r2SCAN ΔSCF on r2SCAN+rVV10 geometries predicts that a surface Al atom (bonded to 3 O, and to I of the adsorbate; 0.4 Å above the adsorbate-free surface's top heavy atom; one of 3 alike) beside intact adsorbed HfI4 on clean α-Al₂O₃(0001) surface (coverage 0.73 per nm²) (remark: its lab check passed, but had no case like this; its calibration, in a metal, may not carry over; at best metastable, as a reacted form is lower) has a binding energy Eb of the aluminum 2p3/2 level with respect to the vacuum level of the surface without adsorbates (calibrated to one measured line) of 78.86 eV.